Q: What does PET-OMAD-S (machine-learned potential) give for Pt4W in I4/m?
A: The lowest zone-center optical phonon frequency (negative if imaginary) is 111.9 cm-1.

Q: What does SevenNet-l3i5 (machine-learned potential) give for Mo5Al in Cmmm?
A: The lowest zone-center optical phonon frequency (negative if imaginary) is 91.40 cm-1.

Task: estimate the PET-OMat-S (machine-learned potential) result for AlAg4Sc5 in P4/mmm.
Answer: lowest zone-center optical phonon frequency (negative if imaginary) 51.95 cm-1

Task: estimate the SevenNet-l3i5+D3(BJ) (machine-learned potential) result for CeOI2 in R3m.
Answer: lowest zone-center optical phonon frequency (negative if imaginary) 59.87 cm-1

Task: estimate the PET-MAD-S 1.6 (machine-learned potential) result for Cu6Ge in R-3m.
Answer: lowest zone-center optical phonon frequency (negative if imaginary) 86.99 cm-1

Q: What does PBEsol give for CoPtSi in P4/nmm?
A: The lowest zone-center optical phonon frequency (negative if imaginary) is 87.49 cm-1.

Task: estimate the PET-OMat-S (machine-learned potential) result for AlFe2Ti in P4/mmm.
Answer: lowest zone-center optical phonon frequency (negative if imaginary) 193.7 cm-1

Task: estimate the r2SCAN+D3(BJ)-ATM result for Y2Ge2O7 in P43212.
Answer: lowest zone-center optical phonon frequency (negative if imaginary) 64.73 cm-1, average high-frequency dielectric constant 3.489, long-wavelength refractive index n_∞ averaged over polarisation directions 1.868 and optical anisotropy Δn (n_e − n_o) -0.013
In the lab, it shows a refractive index of 1.84.

Q: What does HSE06 give for BaSrScHfO6 in F-43m?
A: The lowest zone-center optical phonon frequency (negative if imaginary) is -82.36 cm-1.

Task: estimate the MACE-MPA-0 (machine-learned potential) result for CuCo6 in C2/m.
Answer: lowest zone-center optical phonon frequency (negative if imaginary) 124.8 cm-1

Q: What does MACE-MPA-0 (machine-learned potential) give for Pd3IrGe4 in C2/m?
A: The lowest zone-center optical phonon frequency (negative if imaginary) is -50.67 cm-1.

Q: What does LDA give for SnSO3 in P21/m?
A: The lowest zone-center optical phonon frequency (negative if imaginary) is 64.61 cm-1.

Q: What does PBEsol give for Pt3Ag5 in P4/mmm?
A: The lowest zone-center optical phonon frequency (negative if imaginary) is 40.64 cm-1.

Task: estimate the GFN1-xTB (tight binding) result for Al2InP2As in P3m1.
Answer: lowest zone-center optical phonon frequency (negative if imaginary) 20.94 cm-1

Q: What does PBEsol give for NbLu3O7 in Pnma?
A: The lowest zone-center optical phonon frequency (negative if imaginary) is 40.85 cm-1, the average high-frequency dielectric constant is 4.972 and the long-wavelength refractive index n_∞ averaged over polarisation directions is 2.230.

Task: estimate the SevenNet-0 (machine-learned potential) result for Zn2Ir2TiZrMg2 in P-4m2.
Answer: lowest zone-center optical phonon frequency (negative if imaginary) -35.89 cm-1

Q: What does LDA give for a 2D slab of TiSe2?
A: The lowest zone-center optical phonon frequency (negative if imaginary) is 139.4 cm-1.

Task: estimate the MACE-MPA-0 (machine-learned potential) result for PtFeRuV in Pmmm.
Answer: lowest zone-center optical phonon frequency (negative if imaginary) 89.90 cm-1

Task: estimate the PET-MAD-S 1.6 (machine-learned potential) result for TiZrFr8Te8 in Amm2.
Answer: lowest zone-center optical phonon frequency (negative if imaginary) 15.92 cm-1

Task: estimate the r2SCAN result for CuSr2H6 in P-3m1.
Answer: lowest zone-center optical phonon frequency (negative if imaginary) 129.1 cm-1

Task: estimate the PET-OMat-S (machine-learned potential) result for Lu2S2Te in Immm.
Answer: lowest zone-center optical phonon frequency (negative if imaginary) 34.05 cm-1

Task: estimate the PBEsol result for Zn4AuAgRh6 in I4/mmm.
Answer: lowest zone-center optical phonon frequency (negative if imaginary) 61.30 cm-1

Task: estimate the PET-OMat-S (machine-learned potential) result for Cu9CrSc2 in P4/mmm.
Answer: lowest zone-center optical phonon frequency (negative if imaginary) 39.43 cm-1

Q: What does PBEsol give for V4C2InSn in P-6m2?
A: The lowest zone-center optical phonon frequency (negative if imaginary) is 72.32 cm-1.